{"formula": "CaTl₄F₆", "sg": "R-3c, #167", "xc": "r2SCAN", "density [g/cm³]": 7.37, "energy above competing phases [meV/atom]": 80, "cohesive energy [eV/atom]": 3.87}
{"formula": "Al₃Re₂", "sg": "P-3m1, #164", "case": "no spin", "xc": "r2SCAN", "density [g/cm³]": 9.02, "states at Fermi level [per eV per atom]": 0.677}